Computed values

1. (101) surface of α-cristobalite SiO2 with a single-silanol density of 4.9 nm⁻², surface O atom (bonded to H and Si, and to Fe of the adsorbate; 0.1 Å above the adsorbate-free surface's top heavy atom) beside the adsorbed product of the step O-Fe(C5H5)* + H2S → O-Fe(SH)* + CpH (earlier: FeCp2 binds at O-H and loses Cp as CpH), at a coverage of 0.61/nm²: r2SCAN+rVV10 (remark: the product may have lower forms) bond length O-H 0.96 Å, bond length O-Si 1.68 Å, bond length O-Fe (to the adsorbate) 2.08 Å
2. hydroxylated α-Al2O3 (0001) facet with bridge-bonded OH at a surface concentration of 15.3/nm², surface O atom (bonded to H and 2 Al, and to Al of the adsorbate; donating 2 H bonds to O; 0.1 Å above the adsorbate-free surface's top heavy atom) beside intact adsorbed Al(OMe)3, at a coverage of 0.73/nm²: r2SCAN+rVV10 bond length O-H 0.99 Å, shortest bond length O-Al 1.92 Å, longest bond length O-Al 2.16 Å, bond length O-Al (to the adsorbate) 1.83 Å, shortest hydrogen-bond length from H to its acceptor (donated to O) 2.00 Å
3. hydroxylated monoclinic HfO2(-111), with 2.3 terminal OH and 2.3 bridging OH per nm², surface O atom (bonded to H and Hf; 0.4 Å above the adsorbate-free surface's top heavy atom) beside intact adsorbed Ti(OMe)4, coverage 0.76 per nm²: r2SCAN+rVV10 (remark: a bond of the surface opens) bond length O-H 0.96 Å, bond length O-Hf 2.03 Å
4. Ge(100)-(2×1), with one OH and one H on each dimer, and every OH on the same side of the row, surface O atom (bonded to H and Ge, and to Zn of the adsorbate; 0.1 Å below the adsorbate-free surface's top heavy atom) beside the adsorbed product of the step O-H* + ZnEt2 → O-ZnEt* + C2H6, coverage 0.78 per nm²: r2SCAN+rVV10 (remark: the product may have lower forms) bond length O-H 0.96 Å, bond length O-Ge 1.84 Å, bond length O-Zn (to the adsorbate) 2.24 Å
5. Ru(0001)-(1×1)-H with H in all fcc hollows, O atom (in C8H21HfO4; bonded to H, C and Hf) of reacted Hf(OEt)4 (turned into C8H21HfO4 (with H from the slab, on Ru)), at a coverage of 0.63/nm²: r2SCAN+rVV10 (remark: other products may be lower) bond length O-H 0.97 Å, bond length O-C 1.45 Å, bond length O-Hf 2.33 Å, height above the adsorbate-free surface's top heavy atom 2.9 Å
6. adsorbate-free wurtzite-type ZnO(10-10), surface O atom (bonded to H and 3 Zn; level with the adsorbate-free surface's top heavy atom) beside reacted H2S (split into SH (on Zn) and H (on O)), at a coverage of 0.75/nm²: r2SCAN+rVV10 (remark: other products may be lower) bond length O-H 0.96 Å, shortest bond length O-Zn 2.02 Å, longest bond length O-Zn 2.09 Å
7. AlN(0001) with H2O adsorbed on a quarter of the first-layer Al atoms and OH on all the others, surface O atom (bonded to H and Al; accepting an H bond from O; level with the adsorbate-free surface's top heavy atom) beside intact adsorbed AlCl3, at a coverage of 1.00/nm²: r2SCAN+rVV10 (remark: the slab has an unscreened polarization field; the surface is metastable, as it has a lower form; a bond of the surface opens) bond length O-H 0.96 Å, bond length O-Al 1.75 Å, hydrogen-bond length from H to its acceptor (accepted from O) 1.58 Å
8. hydroxylated (0001) surface of hexagonal La2O3 with 10.0 OH groups per nm², surface O atom (bonded to H and 2 La, and to Zr of the adsorbate; donating an H bond to O; 0.1 Å below the adsorbate-free surface's top heavy atom) beside the adsorbed product of the step O-H* + O-Zr(C5H5)(NMe2)2* → (O)2Zr(C5H5)(NMe2)* + HNMe2 (earlier: ZrCp(NMe2)3 binds at O-H and loses NMe2 as HNMe2), at a coverage of 0.83/nm²: r2SCAN+rVV10 (remark: one of several forms of this termination; the surface is metastable, as it has a lower form; the product may have lower forms) bond length O-H 0.96 Å, shortest bond length O-La 2.51 Å, longest bond length O-La 2.53 Å, bond length O-Zr (to the adsorbate) 2.25 Å, hydrogen-bond length from H to its acceptor (donated to O) 2.15 Å
9. hydroxylated anatase TiO2(001), with 4.7 terminal OH per nm², surface O atom (bonded to H and 2 Ti, and to Ti of the adsorbate; donating an H bond to O; 1.2 Å below the adsorbate-free surface's top heavy atom) beside the adsorbed product of the step O-H* + Ti(OEt)4 → O-Ti(OEt)3* + EtOH, coverage 0.78 per nm²: r2SCAN+rVV10 (remark: the real surface's full reconstruction is left out; the product may have lower forms) bond length O-H 0.97 Å, shortest bond length O-Ti 2.07 Å, longest bond length O-Ti 2.49 Å, bond length O-Ti (to the adsorbate) 2.11 Å, hydrogen-bond length from H to its acceptor (donated to O) 2.12 Å
10. am-Ta2O5 with a surface OH concentration of 4.7 per nm², surface O atom (bonded to H and Ta, and to Hf of the adsorbate; level with the adsorbate-free surface's top heavy atom) beside the adsorbed product of the step O-H* + O-Hf(NMe2)3* → (O)2Hf(NMe2)2* + HNMe2 (earlier: Hf(NMe2)4 binds at O-H and loses NMe2 as HNMe2), at a coverage of 0.79/nm²: r2SCAN+rVV10 (remark: one small patch, and a learned potential made the glass; the surface is metastable, as it has a lower form; the product may have lower forms) bond length O-H 0.96 Å, bond length O-Ta 2.09 Å, bond length O-Hf (to the adsorbate) 2.18 Å